We ran PBE0-D3(BJ)//ωB97X-D3(BJ) on the gas-phase protolysis Ru(C2H5)Cp(CO)2 + HCOOH → Ru(HCOO)Cp(CO)2 + C2H6 (remark: the same calculation in ωB97M-V missed its lab check on transition metals' reaction enthalpies) and found that its ΔH of reaction at 298 K is -44.4 kJ mol⁻¹. We ran DFT-LDA on antipolar orthorhombic (Pbca) HfO2 with Si on 12.5% of the cation sites, with the dopants clustered on neighbouring sites (σ = 0, Hf28Si4O64 supercell) (remark: not checked against measurements) and found that its shortest lattice parameter of the pseudocubic cell is 4.919 Å, its middle pseudocubic lattice parameter is 4.964 Å and its largest pseudocubic lattice parameter is 5.132 Å. When the gas-phase dissociative ionization e⁻ + AlH2(NiPr2) → AlH(NiPr2)⁺ + H + 2 e⁻ is calculated with r2SCAN-D4//ωB97X-D3(BJ) (remark: not checked against measurements), the 0 K thermochemical threshold energy is 9.37 eV. We ran r2SCAN meta-GGA on an O atom (bonded to 4 Zn; 3.90 Å from the defect) at interstitial H (charge -1; as H on metal; nearest metals Zn at 1.7 Å, Zn at 1.9 Å, Ga at 2.4 Å, Ga at 3.2 Å and Zn at 3.3 Å) in amorphous Ga-Zn oxide (Ga:Zn = 1:1) (remark: not checked against measurements; a learned potential made the glass; usually not the lowest form at this charge; without the cell's charged background, about 0.2 eV higher per unit of positive charge; with the core hole its sign may differ) and found that its O 1s binding energy shift in the initial-state approximation, relative to the O mean in the pristine film is 0.14 eV and its defect-induced initial-state shift in the O 1s binding energy of the same atom is 0.02 eV.